Simulation summary

| compound | functional | remark | result |
|---|---|---|---|
| reaction MoCp(CO)2* → MoCp(CO)* + CO* on Mo(111) | harmonic transition-state theory on optB88-vdW//rev-vdW-DF2 | the same calculation in rev-vdW-DF2 missed its lab check on barriers; the saddle has no imaginary mode on a rigid slab | base-10 logarithm of the forward reaction rate constant in s⁻¹ at 200 °C 10.7; base-10 logarithm of the forward reaction rate constant in s⁻¹ at 300 °C 11.3; base-10 logarithm of the forward reaction rate constant in s⁻¹ at 400 °C 11.6; log10 of the site-normalized backward rate constant in s⁻¹ at unit coverages, 300 °C 8.7 |
| bond scission of adsorbed OCHNCHC(O)O that gives OCHNCHCO* and O* on copper (111) | harmonic transition-state theory on rev-vdW-DF2 | this method missed its lab check on barriers | base-10 logarithm of the forward reaction rate constant in s⁻¹ at 200 °C 3.4; base-10 logarithm of the forward reaction rate constant in s⁻¹ at 300 °C 5.2; base-10 logarithm of the forward reaction rate constant in s⁻¹ at 400 °C 6.4; log10 of the site-normalized backward rate constant in s⁻¹ at unit coverages, 300 °C 10.8 |
| step from cyclo[C(CHCH)CCCHCH]* and O* (initial state) to cyclo[C(CHC)CCCHCH]* and OH* (final state) on the Ru(10-15) facet | harmonic transition-state theory on optB88-vdW//rev-vdW-DF2 | the same calculation in rev-vdW-DF2 missed its lab check on barriers | log10 of the forward rate constant in s⁻¹ at 200 °C, per site at unit coverages -0.3; log10 of the forward rate constant in s⁻¹ at 300 °C, per site at unit coverages 2.1; log10 of the forward rate constant in s⁻¹ at 400 °C, per site at unit coverages 3.8; log10 of the site-normalized backward rate constant in s⁻¹ at unit coverages, 300 °C 2.8 |
| Rh(CH2CHCH2)2(CH2CCH2)* → Rh(CH2CHCH2)2* + CH2CCH2* on Si-terminated RhSi(011) (MnP-type, b < a < c) | harmonic transition-state theory on rev-vdW-DF2 | this method missed its lab check on barriers | base-10 logarithm of the forward reaction rate constant in s⁻¹ at 200 °C 4.8; base-10 logarithm of the forward reaction rate constant in s⁻¹ at 300 °C 6.1; base-10 logarithm of the forward reaction rate constant in s⁻¹ at 400 °C 7.0; log10 of the site-normalized backward rate constant in s⁻¹ at unit coverages, 300 °C 1.0 |